DFT results

Q: What does DFT-PBEsol give for a V$_{\mathrm{Ge}}^{0}$ center (next to 3 Ge and 1 Si) in Ge$_3$Si (space group No. 59) (32-atom cell, Si-rich)?
A: The formation enthalpy is 2.86 eV.

Task: estimate the DFT-PBEsol result for a neutral Sc vacancy (site 2 of 2) in Sc3Pd12Sb (space group P4/mmm) (32-atom cell, from the pure elements).
Answer: formation enthalpy 5.26 eV

Task: estimate the LAK result for a V$_{\mathrm{Li}}^{0}$ center (next to 4 Li and 4 Mg) in Li$_2$MgSi (space group No. 216) (64-atom cell, from the pure elements) (remark: doubtful: it includes the strain energy of another functional's geometry).
Answer: formation enthalpy 0.11 eV

Task: estimate the r2SCAN+SOC result for a V$_{\mathrm{Zn}}^{0}$ center (3-fold site) in Sr$_3$Pt$_4$Zn$_4$ (space group No. 71) (33-atom cell, from the pure elements) (remark: doubtful: it includes the strain energy of another functional's geometry).
Answer: formation enthalpy 1.37 eV

Q: What does DFT-r2SCAN give for a neutral Rh vacancy in Ru4Rh3 (space group P63/m) (28-atom cell, Ru-rich)?
A: The formation enthalpy is 2.06 eV.

Q: What does SevenNet-0 (machine-learned potential) give for a V$_{\mathrm{Te}}^{0}$ center (next to 3 La, 2 Sc and 1 Y) in La$_3$Y$_2$ScTe$_6$ (space group No. 12) (36-atom cell, from the pure elements)?
A: The formation enthalpy is 3.62 eV.

Task: estimate the DFT-PBEsol result for a V$_{\mathrm{Ni}}^{0}$ center (next to 4 Fe and 8 Ni) in MnFeNi$_6$ (space group No. 123) (32-atom cell, from the pure elements).
Answer: formation enthalpy 2.01 eV

Q: What does DFT-PBEsol give for an In$_{\mathrm{As}}^{0}$ center (next to 1 Ga and 3 In) in In$_3$Ga$_4$P$_4$As$_3$ (space group No. 160) (42-atom cell, from the pure elements) (remark: doubtful: it relaxed to a cell whose proportions differ from the given one's by over 8%)?
A: The formation enthalpy is 2.04 eV.

Task: estimate the r2SCAN+SOC result for a V$_{\mathrm{Ir}}^{0}$ center (14-fold site) in Ir$_3$RhIn$_4$ (space group No. 139) (32-atom cell, from the pure elements) (remark: doubtful: it includes the strain energy of another functional's geometry).
Answer: formation enthalpy -0.32 eV

Q: What does PET-OMat-S (machine-learned potential) give for a V$_{\mathrm{In}}^{0}$ center (site 5 of 5) in In$_5$GaAl$_2$As$_8$ (space group No. 6) (32-atom cell, from the pure elements)?
A: The formation enthalpy is 2.92 eV.

Q: What does DFT-HSE06 give for a neutral Ge vacancy in SrCu3Ge2 (space group P63/mmc) (36-atom cell, from the pure elements) (remark: doubtful: it includes the strain energy of another functional's geometry)?
A: The formation enthalpy is 0.93 eV.

Q: What does BEEF-vdW give for a neutral Al-on-Ti antisite in Ti2Al5 (space group P-1) (28-atom cell, Al-rich) (remark: doubtful: it includes the strain energy of another functional's geometry)?
A: The formation enthalpy is -0.54 eV.